DFT results

formula & symmetry & method & result \\
\hline
Ag$_2$BrCl$_4$ & #12 & r²SCAN+rVV10 & ΔH$_f$ -0.46 eV per atom \\
LaMgPd$_2$Ga & #119 & r²SCAN & magnitude of the Mg quadrupole coupling constant 0.334 MHz; position of the highest-frequency peak in the magnesium NQR spectrum 0.100 MHz; electric field gradient V$_{zz}$ at Pd 8.11 ×10²¹ V/m²; η$_Q$(Pd) 0.70; magnitude of the Pd quadrupole coupling constant 129 MHz; position of the highest-frequency peak in the palladium NQR spectrum 36.0 MHz \\
LaAmZr2O7 & Imma & r²SCAN shifted to the HSE06 gap & direct-transition absorption onset at α = 1 × 10⁴ cm⁻¹ 3.34 eV; calculated energy difference ΔE (absorption onset minus band gap) 0.11 eV; direct-transition absorption onset at α = 10 × 10⁴ cm⁻¹ 3.79 eV; absorption coefficient at 589 nm from direct transitions 0.00 per μm; theoretical maximum power conversion efficiency of a 0.5 μm thick solar cell from direct absorption 1.6 % \\
Ti6Rh5Pt & Immm & r²SCAN & cell volume per atom 14.8 Å³/atom \\
TlMnIn$_2$O$_6$ & #1 & r²SCAN+U & ΔH$_f$ -1.64 eV per atom \\
UCr2Li3Te6 & C2/m & r²SCAN+rVV10 & density of electronic states at ε$_F$ 0.085 per eV per atom \\
Y$_8$Sb$_3$Te$_4$ & #12 & r²SCAN+rVV10 & mean net atomic charge of Y from Bader analysis 1.54 e; mean net atomic charge of Sb from Bader analysis -1.97 e; mean net atomic charge of Te from Bader analysis -1.60 e \\
VNiGa2 & P4/mmm & r²SCAN & reflectance at 450 nm 50 %; reflectance at 550 nm 51 %; reflectance at 633 nm 49 %; reflectance at 650 nm 49 % \\